Simulation summary

compound; space group; method; atomic volume [Å3/atom]
CdPdSm; P-62m; DFT (r2SCAN); 22.2